DFT results

## CsCd4As3 (cesium cadmium arsenide) in P4/mmm
r2SCAN with spin–orbit coupling results
r2SCAN Eg w/ SOC: 0.57 eV

## intermetallic Ca4NiCu3 in Pmm2
r2SCAN results
volume per atom: 23.0 Å³ per atom

## C13H11BrN2O3S in P21
r2SCAN+rVV10 results
unsigned quadrupole coupling constant (QCC) of Br: 551 MHz
highest ν_NQR(Br): 276 MHz

## CsYCuBr5 (cesium yttrium copper bromide) in C2/c
r2SCAN+rVV10 results
mean energy of the filled bromine 4p states measured from the valence band edge: -3.17 eV

## intermetallic ZrTaRu2 in P4/mmm
r2SCAN results
reflectance at a wavelength of 450 nm: 53 %
reflectance at a wavelength of 550 nm: 51 %
reflectance at a wavelength of 633 nm: 48 %
reflectance at a wavelength of 650 nm: 47 %

## intermetallic In11Sn in P6/mmm
r2SCAN results
mass density: 7.18 g/cc

## intermetallic TiCu4ZnIn2 in P4/mmm
r2SCAN results
plasma frequency: 3.90 eV
rms electron group velocity at EF: 5.40 ×10⁵ m/s
interconnect figure of merit ρλ: 18.7 ×10⁻¹⁶ Ω m²
ωp,min: 3.48 eV
largest intraband plasma frequency: 4.10 eV
product of resistivity and electron mean free path along the most favourable axis: 17.7 ×10⁻¹⁶ Ω m²

## intermetallic FePd3 in I4/mmm
r2SCAN results
stiffness matrix element C11: 221 GPa
stiffness matrix element C12: 170 GPa
stiffness matrix element C13: 159 GPa
stiffness matrix element C33: 244 GPa
stiffness matrix element C44: 91.9 GPa
stiffness matrix element C66: 102 GPa

## Sr2YFe2GaO7 in Cc
r2SCAN+U results
density-of-states mass of conduction electrons: 0.54 m_0
effective DOS Nc (T = 300 K): 9.8e+18 per cm³
splitting between the lowest CB and the next like-spin CB: 0.05 eV
hole effective mass: 6.4 m_0
density of states effective mass of holes: 6.9 m_0
effective DOS Nv (T = 300 K): 4.5e+20 per cm³

## Sc4AlGeN2 in P-6m2
r2SCAN results
product of resistivity and electron mean free path along the least favourable axis: 92.6 ×10⁻¹⁶ Ω m²

## intermetallic La2RhAgZn4 in Amm2
r2SCAN results
EFG Vzz (Rh): 16.8 ×10²¹ V/m²
asymmetry parameter η of the Rh EFG tensor: 0.17
EFG Vzz (Ag): 14.3 ×10²¹ V/m²
asymmetry parameter η of the Ag EFG tensor: 0.01

## LaIn4SnS8 (lanthanum indium tin sulfide) in R3m
r2SCAN+rVV10 results
D(EF): 0.17 per eV per atom

## intermetallic La3Pt8Zn in R3m
r2SCAN results
minimum Pt–Pt interatomic distance: 2.71 Å
closest Pt–Zn contact distance: 2.74 Å
closest La–Pt contact distance: 3.04 Å

## SeF in P1
r2SCAN+rVV10 shifted to the HSE06 gap results
calculated optical absorption onset relative to Eg: 0.08 eV
optical absorption edge at 10 μm⁻¹ (direct transitions only): 3.11 eV
α_dir(589 nm): 0.00 per μm
theoretical maximum power conversion efficiency of a 0.5 μm thick solar cell from direct absorption: 9.2 %

## AgZn8Ga2 in C2/m
r2SCAN results
enthalpy of formation: 0.10 eV per atom

## sulphotsumoite (Bi3Te2S)
r2SCAN+rVV10 results
mean energy of the filled tellurium 5p states measured from the Fermi level: -3.14 eV
S 3p orbital occupancy per atom: 4.6
mean energy of the filled sulfur 3p states measured from the Fermi level: -3.34 eV

## NaLiReF6 in P-31c
r2SCAN results
separation of the two highest valence bands in the VBM spin channel: 0.00 eV

## Zr4AuAs (zirconium gold arsenide) in P4/mcc
r2SCAN results
colour parameter L*: 81
CIELAB a*: -1
CIELAB b*: 7
chroma (C*ab): 7

## Ba2SbI in R-3m
r2SCAN+rVV10 results
energy spacing of the two uppermost valence bands: 0.00 eV

## NaLiIrCl6 (sodium lithium iridium chloride) in P-31c
r2SCAN results
mean atoms-in-molecules (AIM) charge on Na: 0.89 e
mean atoms-in-molecules (AIM) charge on Li: 0.91 e
mean atoms-in-molecules (AIM) charge on Ir: 1.27 e
mean atoms-in-molecules (AIM) charge on Cl: -0.51 e

## ordered Zr2Ga0.5Al0.5C in P-6m2
r2SCAN results
reflection dip wavelength λ_dip: 540 nm
dip reflectance: 42 %

## LaSiP3 in P21/c
r2SCAN results
mean energy of the filled phosphorus 3p states measured from the valence band edge: -2.98 eV

## La2MnRh4As3 in P-4m2
HSE06 results
calculated band-gap energy: 0.00 eV

## LiCrMo2O8 (lithium chromium molybdenum oxide) in P-1
r2SCAN+U results
Cr 3d orbital occupancy per atom: 4.0
mean energy of the filled chromium 3d states measured from the valence band edge: -2.22 eV
Mo 4d orbital occupancy per atom: 3.4
mean energy of the filled molybdenum 4d states measured from the valence band edge: -4.64 eV
O 2p orbital occupancy per atom: 4.8
mean energy of the filled oxygen 2p states measured from the valence band edge: -3.12 eV